Calculated properties

When a Zn atom (bonded to 4 O; to 5 O without the defect; 3.73 Å from the defect) at an O vacancy holding one H (charge -1; as H on metal; the missing O was bonded to 4 In; nearest metals In at 1.9 Å, In at 2.0 Å, In at 2.5 Å, In at 2.7 Å and Ga at 3.6 Å) in amorphous InGaZnO4 of low density (5.53 g/cm³) is calculated with LAK on r2SCAN geometries (remark: such values missed their lab check; a learned potential made the glass; metals trap two of the electrons, and in HSE06 such forms are almost never as stable as charge +1; includes a lasting rearrangement of the glass), the ⁶⁷Zn C_Q is 13.2 MHz.